DFT results

With DFT-r2SCAN, we obtain for Si on Hf's site next to interstitial Cu in monoclinic HfO2 (P21/c) (in its lowest form at each charge) (remark: not checked against measurements) a relaxation volume in charge state +3 with the Fermi level at the valence band maximum of 1.6 Å³, a relaxation volume in charge state +3 with the Fermi level at the conduction band minimum of 4.2 Å³, a ∂E^f/∂ε_biax, (001) plane, tensile ε > 0, q = +3, E_F = VBM of 105 meV/% and a strain sensitivity of the charged-state formation energy at the VBM, q = +3, uniaxial tensile stress along [100], signed per unit tensile strain of 74 meV/%. Calculations on a substitutional Pt impurity at the Al site in cubic NiAl (Pm-3m) with DFT-r2SCAN yield a relaxation volume in a 216-site supercell of 3.0 Å³, a minimum interatomic distance between the defect atom and Ni of 2.60 Å and a net atomic charge of the Pt defect atom from Bader analysis of -1.48 e. Calculations on a vacancy–Y defect pair (V_Al–Y_Al) in AlN (in the lowest-energy configuration along its migration path) with DFT-PBEsol (remark: a rival form or path lies close; not checked against measurements) yield a relaxation volume in charge state -3 with the Fermi level at the valence band maximum of 15.7 Å³ and a relaxation volume in charge state -3 with the Fermi level at the conduction band minimum of -4.1 Å³. Calculations on a substitutional Ir impurity at the Si site in 3C-SiC (most stable geometry for each charge state) with DD-r2SCAN (remark: not checked against measurements) yield a relaxation volume in charge state +1 with the Fermi level at the valence band maximum of 5.4 Å³, a relaxation volume in charge state +1 with the Fermi level at the conduction band minimum of 5.1 Å³, a ∂E^f/∂ε_biax, (001) plane, tensile ε > 0, q = +1, E_F = VBM of -106 meV/% and a strain sensitivity of the charged-state formation energy at the VBM, q = +1, uniaxial tensile stress along [110], signed per unit tensile strain of -56 meV/%.